DFT results

According to DFT (PBEsol), neutral O in an interstitial position (O_{i}) in TiMo3S8 (space group Pmm2) (supercell size: 24 atoms, reference: pure elements) (remark: doubtful: it includes the strain energy of another functional's geometry) has an energy of formation of -0.66 eV. According to HSE06 hybrid DFT, a neutral vacant Ge site (VGe) in Zr8Ge2C3N3 (space group P-3m1) (supercell size: 48 atoms, reference: pure elements) (remark: doubtful: it includes the strain energy of another functional's geometry) has an energy of formation of 2.35 eV. According to mBEEF, a neutral S-on-Ge antisite defect (SGe) in Sr4GeS5 (space group I4) (supercell size: 40 atoms, reference: pure elements) (remark: doubtful: it includes the strain energy of another functional's geometry) has an energy of formation of 2.05 eV. At the r2SCAN meta-GGA level, a neutral vacant Pt site (VPt) (next to 6 Ir and 6 Pt) in Ir4Pt5 (space group I4/mmm) (iridium-rich, 27 atoms/cell) shows an energy of formation of 0.95 eV. At the HSE06 hybrid DFT level, a neutral Sb-on-Ag antisite in AgIn3Sb2Te2 (space group P-4m2) (32-atom cell, from the pure elements) (remark: doubtful: it includes the strain energy of another functional's geometry) shows an energy of formation of 2.45 eV. According to r2SCAN meta-GGA, a neutral Cu-on-As antisite defect (CuAs) in CaCuAs (space group I4_1md) (supercell size: 30 atoms, reference: pure elements) has an energy of formation of 2.89 eV. According to SevenNet-0 (machine-learned potential), a neutral vacant Ni site (VNi) (site 3 of 3) in Mg2GdNi9 (space group R-3m) (supercell size: 36 atoms, reference: pure elements) has an energy of formation of 1.34 eV. According to vdW-DF2, a neutral Hg interstitial in MgCdHgTe3 (space group P-4m2) (24-atom cell, from the pure elements) (remark: doubtful: it includes the strain energy of another functional's geometry) has an energy of formation of 1.40 eV. According to DFT (PBEsol), a neutral vacant Rh site (VRh) in LaRuRhAs2 (space group I-4m2) (supercell size: 25 atoms, reference: pure elements) has an energy of formation of 0.83 eV. According to HSE06 hybrid DFT, neutral H in an interstitial position (H_{i}) in Ca2GaAl (space group Cmcm) (supercell size: 32 atoms, reference: pure elements) (remark: doubtful: it includes the strain energy of another functional's geometry) has an energy of formation of -0.36 eV. According to DFT-LDA, a neutral La vacancy in LaCu4In (space group F-43m) (24-atom cell, from the pure elements) (remark: doubtful: it includes the strain energy of another functional's geometry) has an energy of formation of 2.61 eV. At the r2SCAN-L level, a neutral vacant Ca site (VCa) (next to 12 Al, 3 Ca and 1 Y) in Ca3YAl8 (space group P3m1) (supercell size: 36 atoms, reference: pure elements) (remark: doubtful: it includes the strain energy of another functional's geometry) shows an energy of formation of 1.76 eV. According to DFT-LDA, neutral N in an interstitial position (N_{i}) in ScGe3 (space group Cmcm) (scandium-rich, 32 atoms/cell) (remark: doubtful: it includes the strain energy of another functional's geometry) has an energy of formation of -0.29 eV. At the DFT (PBEsol) level, a neutral vacant P site (VP) (site 5 of 6) in GaAl4B3P8 (space group Cm) (supercell size: 32 atoms, reference: pure elements) shows an energy of formation of 1.96 eV. According to PET-OMat-S (machine-learned potential), a neutral Al-on-Pt antisite defect (AlPt) in CoPt2Al4 (space group R-3m) (supercell size: 28 atoms, reference: pure elements) has an energy of formation of 3.06 eV. At the AM05 level, a neutral Te-on-Pb antisite defect (TePb) (next to 5 Se and 1 Te) in Pb5CdSe3Te3 (space group P1) (supercell size: 24 atoms, reference: pure elements) (remark: doubtful: it includes the strain energy of another functional's geometry) shows an energy of formation of 1.52 eV. According to r2SCAN meta-GGA, neutral N in an interstitial position (N_{i}) in Ti4P3 (space group I-43d) (phosphorus-rich, 28 atoms/cell) has an energy of formation of 1.16 eV. According to r2SCAN meta-GGA, a neutral Mg-on-Ir antisite defect (MgIr) in Mg3ZrIr4 (space group P4/mmm) (supercell size: 32 atoms, reference: pure elements) has an energy of formation of 0.75 eV. According to MACE-MPA-0 (machine-learned potential), a neutral vacant Al site (VAl) (site 5 of 7) in Al7P5As2 (space group R3m) (supercell size: 56 atoms, reference: pure elements) has an energy of formation of 3.80 eV. According to r2SCAN+SOC, a neutral Y-on-Pd antisite defect (YPd) (4-fold site) in YPd6Ga4 (space group P-6m2) (supercell size: 33 atoms, reference: pure elements) (remark: doubtful: it includes the strain energy of another functional's geometry) has an energy of formation of 1.53 eV. According to DFT (PBEsol), a neutral native Ca interstitial (Ca_{i}) in SrCa2Pt (space group Pnma) (supercell size: 32 atoms, reference: pure elements) (remark: doubtful) has an energy of formation of 2.20 eV. At the PET-MAD-S 1.6 (machine-learned potential) level, a neutral Ge-on-Sn antisite defect (GeSn) in SnGe3SeTe3 (space group Cm) (supercell size: 48 atoms, reference: pure elements) shows an energy of formation of 0.42 eV. At the r2SCAN meta-GGA level, a neutral vacant Zn site (VZn) (9-fold site) in BaMg6Zn4 (space group P-6m2) (supercell size: 33 atoms, reference: pure elements) shows an energy of formation of 1.02 eV. At the DFT-LDA level, a neutral vacant W site (VW) (site 3 of 3) in W3MoSe7Te (space group Pm) (supercell size: 24 atoms, reference: pure elements) (remark: doubtful: it includes the strain energy of another functional's geometry) shows an energy of formation of 4.64 eV.